Simulation summary

formula, symmetry, system, theory, remark, result
HfTiNi8, P4/m, -, r²SCAN+rVV10, -, "average DOS within approximately ±0.4 eV of the Fermi level 1.139 states/eV per atom; E_mix (ref. TiNi4 and HfNi4, both I4/m) 4.676 meV atom⁻¹"
Pd6Sb2P, P31m, "neutral Sb-on-Pd antisite (12-fold site), 27-atom cell, from the pure elements", HSE06, doubtful: it includes the strain energy of another functional's geometry, defect formation enthalpy ΔH_f 1.6 eV
orthorhombic Co7Rh3, "Amm2, no. 38", "(1 1 0) slab, 3.9 Å thick film", HISS, -, magnetization M 1.8 μB per atom
orthorhombic InMoO4, "Cmmm, no. 65", "(0 1 0) slab, 10.2 Å thick film", PET-OMat-S (machine-learned potential), -, specific surface energy 0.6 J m⁻²
Rb2ZnGe, Cmcm, -, r²SCAN+SOC, doubtful: it includes the strain energy of another functional's geometry, formation energy from the elements -0.2 eV per atom
Li2CaAg2P2, R-3m, -, MS-B86bl, -, average DOS within approximately ±0.2 eV of the Fermi level 0.098 states/eV per atom
cubic TiSrF6, "Fm-3m, no. 225", "(0 0 1) slab, 12.8 Å thick film", HISS, -, calculated band gap 7.9 eV
tetragonal Ga2SbS4, "I4/m, no. 87", "(1 0 0) slab, 10.8 Å thick film", rMS-RPBEl, -, average DOS within approximately ±0.2 eV of the Fermi level 0.665 states/eV per atom
cubic GaCuPdHf, "F-43m, no. 216", -, LDA, -, average DOS within approximately ±0.4 eV of the Fermi level 0.381 states/eV per atom
tetragonal MoLu2O6, "I-42m, no. 121", -, HISS, -, calculated minimum vertical band gap 5.955 eV
hexagonal Mo5Ge3C, "P6_3/mcm, no. 193", -, r²SCAN+SOC, -, average DOS within approximately ±0.4 eV of the Fermi level 0.695 states/eV per atom
karelianite (V2O3), -, "Hf on the vanadium site (Hf_V), sublattice concentration 1/16", r2SCAN, doubtful: two programs disagree under PBEsol, energy of substitution -2.3 eV
tetragonal Ta2TiHfGe2, "I4mm, no. 107", "Sc on the Ta site (Sc_Ta), sublattice concentration 1/10", PET-MAD-S 1.6 (machine-learned potential), -, energy of substitution 0.2 eV
trigonal Ga5InN5Sb, "P3m1, no. 156", "neutral Ga-site vacancy (V_Ga) (site 2 of 5), simulation box of 36 atoms", PBEsol, -, average DOS within approximately ±0.4 eV of the Fermi level 0.123 states/eV per atom
CsAuS, Cmcm, "(010) surface, 8.4 Å film", HISS, "doubtful: differences from other cells or methods may come from unequal k-meshes, smearings or other settings", E_vac − E_VBM 4.8 eV
trigonal Sn3GeSSe7, "P3m1, no. 156", "Br on the Se site (Br_Se) (site 6 of 7), sublattice concentration 1/21", PET-OMat-S+D3(BJ) (machine-learned potential), -, energy of substitution -0.7 eV
monoclinic Ga3Ni2Ca3, "C2/m, no. 12", -, PBEsol, -, formation energy from the elements -0.4 eV per atom
FeB-type TiSi, Pnma, -, vdW-DF-cx, -, average DOS within approximately ±0.2 eV of the Fermi level 0.305 states/eV per atom
monoclinic NbTa3As4Se4, "C2, no. 5", -, AM05, -, average DOS within approximately ±0.4 eV of the Fermi level 0.562 states/eV per atom
tetragonal Al2Ag4La, "I4/mmm, no. 139", "(1 0 0) slab, 10.4 Å thick film", MACE-MPA-0 (machine-learned potential), -, specific surface energy 0.9 J m⁻²
monoclinic ZrHfGe2O8, "Pm, no. 6", "neutral O-site vacancy (V_O) (site 1 of 8), simulation box of 24 atoms", HLE17, -, calculated largest energy gap near the Fermi level 1.992 eV; calculated HOMO-LUMO gap 1.992 eV
orthorhombic Ga2GeO, "Fdd2, no. 43", -, SevenNet-l3i5 (machine-learned potential), doubtful: it relaxed to a cell whose proportions differ from the given one's by over 8%, V/N 18 Å³/atom
orthorhombic Zn2SSe, "Pmc2_1, no. 26", "neutral Zn-site vacancy (V_Zn) (site 1 of 4), simulation box of 32 atoms", r2SCAN, "doubtful: the moment doesn't fit the electron count, so bands are partly filled on this k-mesh", calculated largest energy gap near the Fermi level 1.829 eV; calculated HOMO-LUMO gap 0.000 eV
monoclinic WTi2, "P2_1/m, no. 11", "(0 1 0) slab, 8.9 Å thick film", PBEsol, -, average DOS within approximately ±0.2 eV of the Fermi level 1.316 states/eV per atom